DFT results

When Y2RuZnC (space group P4/mmm) is calculated with hybrid DFT (HSE06), the formation energy is -0.52 eV per atom.
We ran rev-vdW-DF2 on rhombohedral Sn2MoS3Se3 (space group R3, no. 146) and found that its formation energy is -0.46 eV per atom.
We ran DFT (r2SCAN) on hexagonal CuPt5 (space group P-62m, no. 189) and found that its formation energy is 0.00 eV per atom.
We ran DFT (r2SCAN) on NaLiRaSnSe4 (space group I-4) and found that its formation energy is -1.34 eV per atom.
We ran hybrid DFT (HSE06) on YPd5Al2 (space group I4/mmm) (remark: doubtful: it includes the strain energy of another functional's geometry) and found that its formation energy is -1.14 eV per atom.
When SrPd2In (space group Pmma) is calculated with WC (remark: doubtful: it includes the strain energy of another functional's geometry), the formation energy is -0.64 eV per atom.
We ran hybrid DFT (HSE06) on triclinic InAlCs2C4O12 (space group P-1, no. 2) and found that its formation energy is -1.84 eV per atom.
When trigonal Pt2TiS2Se4 (space group P3m1, no. 156) is calculated with RPA@r2SCAN, the formation energy is -0.71 eV per atom.
We ran DFT (r2SCAN) on tetragonal Zn2SSe (space group I4_1/amd, no. 141) and found that its formation energy is -0.59 eV per atom.
We ran hybrid DFT (HSE06) on SiTe3 (space group P4/mmm) (remark: doubtful: it includes the strain energy of another functional's geometry) and found that its formation energy is 0.30 eV per atom.
We ran hybrid DFT (HSE06) on rhombohedral Sn7S5Se2 (space group R-3m, no. 166) (remark: doubtful: it includes the strain energy of another functional's geometry) and found that its formation energy is -0.34 eV per atom.
When orthorhombic Ti6Co5 (space group Immm, no. 71) is calculated with hybrid DFT (HSE06), the formation energy is -0.06 eV per atom.
We ran hybrid DFT (HSE06) on trigonal ZrTi2Se5Te (space group P3m1, no. 156) (remark: doubtful: it includes the strain energy of another functional's geometry) and found that its formation energy is -1.29 eV per atom.
We ran SCAN on monoclinic Ta2HfSe4 (space group C2/m, no. 12) (remark: doubtful: it includes the strain energy of another functional's geometry) and found that its formation energy is -0.91 eV per atom.
When La2Pt3Hg3 (space group Amm2) is calculated with MS2 (remark: doubtful: it includes the strain energy of another functional's geometry), the formation energy is -0.65 eV per atom.
We ran rev-vdW-DF2 on monoclinic Mo2TaS3Se3 (space group Cm, no. 8) (remark: doubtful: it includes the strain energy of another functional's geometry) and found that its formation energy is -0.92 eV per atom.
We ran r2SCAN+SOC on monoclinic V4Zr4SiGe3 (space group Pm, no. 6) and found that its formation energy is -0.73 eV per atom.
When MgAgP (space group P4/nmm) is calculated with MS2, the formation energy is -0.29 eV per atom.
We ran PET-MAD-S 1.6 (machine-learned potential) on orthorhombic Mg4CaBaSb4 (space group Cmme, no. 67) and found that its formation energy is -0.83 eV per atom.
We ran PET-MAD-S 1.6 (machine-learned potential) on Pb2CdZnSe4 (space group P3m1) and found that its formation energy is -0.60 eV per atom.
When monoclinic Ba2Cs2STe2 (space group C2/m, no. 12) is calculated with WC (remark: doubtful: it includes the strain energy of another functional's geometry), the formation energy is -1.56 eV per atom.
When rhombohedral Zn7S3Te4 (space group R3m, no. 160) is calculated with BEEF-vdW (remark: doubtful: it includes the strain energy of another functional's geometry), the formation energy is -0.56 eV per atom.
When tetragonal AlTa2 (space group I4/mmm, no. 139) is calculated with OFR2, the formation energy is -0.13 eV per atom. Measurements on AlTa2 (P42/mnm) find a formation enthalpy of -34.2 kJ/mol (298 K, Knudsen effusion mass spectrometry).
When In2BiTe (space group R-3m) is calculated with DFT (r2SCAN), the formation energy is -0.18 eV per atom.
When rhombohedral AuIrBa2 (space group R3m, no. 160) is calculated with DFT (LDA) (remark: doubtful: it includes the strain energy of another functional's geometry), the formation energy is -0.23 eV per atom.
When tetragonal CuLaSe (space group P4/nmm, no. 129) is calculated with PET-MAD-S 1.6 (machine-learned potential), the formation energy is -0.83 eV per atom.
We ran DFT (r2SCAN) on rhombohedral Au2Zr2C (space group R-3m, no. 166) and found that its formation energy is -0.69 eV per atom.
When orthorhombic Zn4FePtScLa (space group Amm2, no. 38) is calculated with DFT (r2SCAN), the formation energy is -0.36 eV per atom.
When rhombohedral HgSn3STe3 (space group R3m, no. 160) is calculated with DFT (LDA), the formation energy is -0.36 eV per atom.
When trigonal Zn3Cd3S2Se4 (space group P3m1, no. 156) is calculated with DFT (r2SCAN), the formation energy is -0.79 eV per atom.
When tetragonal BiPd6Pb (space group P4/mmm, no. 123) is calculated with DFT (r2SCAN), the formation energy is -0.27 eV per atom.
We ran r2SCAN+rVV10 on tetragonal Ni2RhMo (space group P4/mmm, no. 123) and found that its formation energy is -0.01 eV per atom.